{"compound": "gas-phase reaction TiEt4 + NH3 → TiEt3(NH2) + C2H6", "method": "PBE0-D3(BJ)", "remark": "not checked against measurements", "ΔH(298 K) of reaction [kJ/mol]": -112.4, "reaction entropy change at 298 K, 1 bar [J/(mol K)]": -3}
{"compound": "SiIOC(CH3)(CHC(CH3)(O))* → acac* + SiI* on Co/Si-terminated CoSi(100)", "system": "acac: acetylacetonate", "method": "harmonic transition-state theory on RPBE//rev-vdW-DF2", "remark": "close to its periodic image, so may depend on the cell's size; the saddle has no imaginary mode on a rigid slab; the barrier may be too low, as DFT didn't follow the whole path", "log₁₀ of the forward rate constant k_f (s⁻¹) at 200 °C": 4.9, "log₁₀ of the forward rate constant k_f (s⁻¹) at 300 °C": 6.4, "log₁₀ of the forward rate constant k_f (s⁻¹) at 400 °C": 7.4}
{"compound": "MoSi2", "system": "(4 3 -3)-oriented surface, C11b structure, unreconstructed, vicinal to (110)", "method": "LDA on rescaled PBEsol geometries", "remark": "not checked against measurements", "workfunction [eV]": 4.39}
{"compound": "HN(CH3)2* → N(CH3)2* + H* on the Al-terminated RuAl(100) surface", "method": "harmonic transition-state theory on RPBE//rev-vdW-DF2", "log₁₀ of the forward rate constant k_f (s⁻¹) at 200 °C": 4.2, "log₁₀ of the forward rate constant k_f (s⁻¹) at 300 °C": 5.8, "log₁₀ of the forward rate constant k_f (s⁻¹) at 400 °C": 6.9, "log10 of the reverse rate coefficient in s⁻¹ per surface site at 300 °C, for unit coverages of the reacting species": 4.0, "log₁₀ of the surface reaction probability per collision from the gas phase at 300 °C": -7.8}
{"compound": "2H-MoS2", "space_group": "P63/mmc", "system": "N-for-S substitution neighboring the H interstitial (N_S–H_i), 2H polytype, at the measured lattice, charge 0, C3v symmetry, local vibrational mode: the 5th highest of 5, mostly of atoms other than the defect's H and N, in a phonon gap", "method": "r2SCAN meta-GGA", "squared amplitude of the normalized mass-weighted eigenvector on a Mo atom 2.09 Å from the defect N, largest of 3 such values": 0.19, "fraction of the mode's kinetic energy on a Mo atom 2.09 Å from the defect's N atom (2nd largest fraction among 3 such atoms)": 0.18, "kinetic energy fraction of the mode localised on the 3rd largest contributor of the 3 Mo neighbours at 2.09 Å from the defect N": 0.14}
{"compound": "W(CH3)5 on W(110)", "method": "r2SCAN+rVV10//rev-vdW-DF2", "remark": "the same calculation in rev-vdW-DF2 missed its lab check; some starts fell apart, so it may be short-lived", "formation energy (reference species: W(s), CH4(g), H2(g)) [eV]": 2.15}
{"compound": "ZrHfO4", "space_group": "Cmmm", "system": "N interstitial (N_i)", "method": "r2SCAN with HSE06 band edges", "remark": "a lower state may be missing; a charge may not be stable", "zero-phonon line energy E_ZPL for capture of an electron by the defect with charge 0 [eV]": 3.29, "reorganization energy for electron capture by the q = 0 defect [eV]": 2.10, "full width at half maximum of the emission band at 300 K for electron capture at charge 0 [eV]": 0.90}
{"compound": "H_i point defect near the interface of a-HfO2 on a-InGa3Zn2O8", "system": "on the a-InGa3Zn2O8 side, 0.6 Å from interface 2, bonds: 1 O at charge +1, 1 Ga and 1 Hf at charge -1", "method": "r2SCAN meta-GGA", "remark": "one site in one model; the same calculation in HSE06 missed its lab check", "effective correlation energy U for defect charge q = 0 [eV]": -3.93}
{"compound": "amorphous In-Ga oxide (In:Ga = 1:1)", "system": "O atom (bonded to 2 In and 1 Ga; 2.81 Å from the defect) at an O vacancy (charge +2; the missing O was bonded to 1 In and 3 Ga; nearest metals In at 2.0 Å, Ga at 2.3 Å, Ga at 2.5 Å, Ga at 2.6 Å and Ga at 2.9 Å)", "method": "LAK on r2SCAN geometries", "remark": "such values missed their lab check; a learned potential made the glass", "C_Q (e²qQ/h) of ¹⁷O [MHz]": 5.65}
{"compound": "gas-phase dissociative electron attachment e⁻ + RhCp(PF3) → Rh(PF3)⁻ + Cp", "method": "B2GP-PLYP-D3(BJ)//ωB97X-D3(BJ)", "remark": "not checked against measurements; a ground state's spin is unsure", "thermochemical threshold E_th(0 K) [eV]": 1.45}
{"compound": "single H_Al defect 5.3 Å beneath the Al-terminated Al3Ta(110) surface", "system": "H sits at the side of the vacancy, whose formation is included", "method": "rev-vdW-DF2", "remark": "this method missed its lab check on pure metals", "substitution energy (H taken from gaseous ½ H2, Al returned to solid Al) [eV]": 2.26}
{"compound": "pair of neutral Sb and Lu atoms in vacuum", "system": "lowest-energy state found, classical scattering from the repulsive branch, Sb incident on Lu at rest, as a function of laboratory energy", "method": "scalar-relativistic r2SCAN", "remark": "not checked against measurements", "nuclear stopping cross section per target atom at a projectile energy of 170 eV [eV Å²]": 458, "nuclear stopping cross section per target atom at a projectile energy of 509 eV [eV Å²]": 878, "nuclear stopping cross section per target atom at a projectile energy of 1696 eV [eV Å²]": 1670, "nuclear stopping cross section per target atom at a projectile energy of 5088 eV [eV Å²]": 2820}
{"compound": "amorphous SiO2 surface bearing 4.1 OH groups per nm²", "system": "reaction O-[C5H13O2Si]* + Ru(EtCp)2 → O-Ru(EtCp)* + [C5H13O2Si]EtCp (Ru(EtCp)2 = bis(ethylcyclopentadienyl)ruthenium) at a full inhibitor layer of trimethoxy(propyl)silane (bound by Si(nPr)(OMe)3 + H* → SiC5H13O2* + CH4O; 2.8 per nm²), less one molecule per cell,, in-plane cell area 1.45 nm²", "method": "optB88-vdW//r2SCAN+rVV10", "remark": "not checked against measurements; from a constrained structure, not a true saddle; one patch of a glass that a learned potential made; the slab has a lower form", "ΔE‡ relative to the separated reactants [eV]": 3.97, "E_TS − E_IS, with the adsorbed state as initial state (IS) [eV]": 5.08}
{"compound": "gaseous 1-isopropylcyclopentadiene (iPrCpH)", "system": "C atom (bonded to 3 H and C; one of 2 alike), single molecule in vacuum", "method": "r2SCAN on r2SCAN+rVV10 geometries", "ground-state q_Bader(C) [e]": 0.05, "Bader atomic charge q(C) in the core-hole final state, hole charge counted [e]": -1.10, "max–min spread in initial-state C 1s chemical shifts among like atoms [eV]": 0.10}
{"compound": "gas-phase reaction Zr(NHtBu)4 → Zr(NH2)(NHtBu)3 + Me2C=CH2", "method": "PBE0-D3(BJ)", "remark": "not checked against measurements", "ΔH(298 K) of reaction [kJ/mol]": 73.7, "reaction entropy change at 298 K, 1 bar [J/(mol K)]": 209}
{"compound": "amorphous In-Ga-Zn-O (In:Ga:Zn = 3:1:2)", "system": "O atom (neighbours In at 2.06 Å (which has 4 O), In at 2.07 Å (5 O), In at 2.17 Å (5 O); 2.08 Å from the defect) at an O vacancy (charge +2; the missing O was bonded to 2 In and 1 Ga; nearest metals In at 2.3 Å, In at 2.4 Å, Ga at 2.6 Å, Zn at 3.4 Å and Ga at 3.5 Å)", "method": "r2SCAN meta-GGA", "remark": "such values missed their lab check; a learned potential made the glass", "C_Q (e²qQ/h) of ¹⁷O [MHz]": 5.63, "asymmetry η_Q of the quadrupole coupling tensor": 0.35}